The reaction Si-O + HBr → Si-Br + H-O of one molecule with one Si-O bond in normal-density amorphous SiO2 generated by bond switching (avg. over 3 typical bond sites) was studied in rev-vdW-DF2 on r2SCAN+rVV10 geometries (remark: barely checked against measurements; the glass is a bond-switching model; probably about 0.2 eV too low, to judge by coupled cluster on molecules; at some sites the attacked bond doesn't fully break; at some sites a higher saddle may lie on the way), where its transition-state energy relative to the gas-phase molecule and pristine glass equals 2.04 eV and its energy barrier relative to the most stable pre-reaction complex at the bond equals 1.42 eV.

Within r2SCAN on r2SCAN+rVV10 geometries, the reaction Si-O + H2S → Si-SH + H-O of one molecule with one Si-O bond in amorphous SiO2 with one OH group to six Si (modelled as Si36O75H6) (at one 1.61 Å bond picked for a low transition state, with the attacked Si bonded to 4 O, and the leaving O to 2 Si at an angle of 140° to the bond) (remark: barely checked against measurements; the glass is a bond-switching model; probably about 0.2 eV too low, to judge by coupled cluster on molecules; the highest of 2 saddles) is found to have a transition-state energy relative to the gas-phase molecule and pristine glass of 1.38 eV and an energy barrier relative to the most stable pre-reaction complex at the bond of 1.58 eV.